{"compound": "zinc-blende GaAs", "space_group": "F-43m", "system": "Be on Ga's site next to a vacancy of As, charge +1, spin 1/2, about Cs symmetry, nucleus: Be with 3 As at 2.20 to 2.21 Å, part of the defect, 4.4 Å from the atom with the most spin", "method": "HSE06", "remark": "this charge is never the stable one", "isotropic hyperfine coupling constant for ⁹Be [MHz]": -1.00, "axial component b of the beryllium-9 hyperfine tensor (A∥ = A_iso + 2b) [MHz]": -0.23, "⁹Be quadrupole coupling constant [MHz]": 1.70, "asymmetry parameter η": 0.01, "atomic spin population (Voronoi partitioning) [electrons]": 0.034, "s contribution to the site's PAW-sphere spin magnetisation [electrons]": 0.001}
{"compound": "Si–Ge bond cleavage in SiH(OH)₂-GeH₃ (SiGe cluster model) by HF₂⁻ and NH₄⁺ in aqueous solution", "system": "3 further explicit waters, etchant at 1 mol/L, its parts already together, associative path", "method": "PBE0-D3(BJ)/SMD//B3LYP-D4", "remark": "this method missed its lab check; ωB97M-V's barriers for Ge and SiGe are far above those from measured etch rates", "largest free energy barrier at 25 °C measured from the reactants or any preceding minimum [kJ/mol]": 51.8, "log10 of the per-bond transition state theory rate in s⁻¹ at 25 °C with 1 M preformed etchant complex": 3.7}
{"compound": "Ta at the Σ3 (111)[1-10] symmetric tilt grain boundary (coherent twin) in fcc Rh", "system": "substituting for Rh, 1.33 solute atoms per nm²", "method": "r2SCAN + Landauer transport", "remark": "this method missed its lab check on pure metals' clean boundaries; may not be converged", "ΔRA relative to the clean boundary [fΩ m²]": 0.0682, "specific resistance [fΩ m²]": 0.142, "mean electron reflection probability [%]": 23.9, "Landauer conductance divided by cross-sectional area [×10¹⁵ S/m²]": 1.684}
{"compound": "amorphous Ga-Zn mixed oxide with a molar Ga-to-Zn ratio of 1:2", "system": "O atom (bonded to 4 Zn; 3.33 Å from the defect) at interstitial H (charge +1; as a hydroxyl; nearest metals Zn at 2.4 Å, Zn at 2.5 Å, Zn at 2.6 Å, Zn at 3.2 Å and Zn at 3.2 Å)", "method": "r2SCAN", "remark": "not checked against measurements; a learned potential made the glass; without the cell's charged background, about 0.2 eV higher per unit of positive charge; with the core hole its sign may differ", "O 1s binding energy shift in the initial-state approximation, relative to the O mean in the pristine film [eV]": 0.35, "defect-induced initial-state shift in the O 1s binding energy of the same atom [eV]": -0.10}
{"compound": "missing O atom near the interface of amorphous Y₂O₃ with amorphous SiO₂", "system": "0.7 Å into the amorphous Y2O3 from interface 1, at a site bonded to 1 Si + 3 Y, Fermi level at the VBM of amorphous Y2O3, against O2 molecules", "method": "r2SCAN", "remark": "one site in one model; a nearby site is lower; a lower state of another sort isn't counted; not checked against measurements", "formation energy (q = +1) [eV]": 4.46}
{"compound": "HfSiO4", "space_group": "I41/amd", "system": "La on Hf's site next to a vacancy of O, charge -2, spin 1/2, about Cs symmetry, nucleus: O with 1 Si at 1.62 Å, 1 Hf at 2.08 Å and 1 La at 2.48 Å, 5.16 Å from the atom with the most spin, mean of 2 alike", "method": "DD-PBE0 on HSE06 geometries", "¹⁷O isotropic hyperfine coupling constant [MHz]": -9.15, "axial component of the ¹⁷O hyperfine tensor, (A∥ − A_iso)/2 [MHz]": -2.17, "quadrupolar coupling constant χ of oxygen-17 [MHz]": -3.98, "atomic spin population (Voronoi partitioning) [electrons]": 0.028}
{"compound": "the reaction SiH2I2* → SiHI2* + H* on Si-terminated IrSi(011) (axes b < a < c) precovered with 5.1 F per nm²", "system": "1.57 nm² cell", "method": "optB88-vdW//rev-vdW-DF2", "remark": "the same calculation in rev-vdW-DF2 missed its lab check on clean surfaces' barriers; any barrier to entering the layer is left out; the saddle is mainly another motion than the bond's breaking", "transition-state energy relative to the gas-phase reactant [eV]": -0.87}
{"compound": "Te_S adjacent to V_S in the same S plane, free-standing 2H-WS₂ single layer", "method": "dielectric-dependent range-separated hybrid r2SCAN", "remark": "such values missed their lab check", "acceptor ionization energy (−1/0) [eV]": 2.26, "(−1/0) defect level below the bottom of the conduction band [eV]": 0.67, "(0/-1) charge transition level relative to the vacuum level [eV]": -4.17}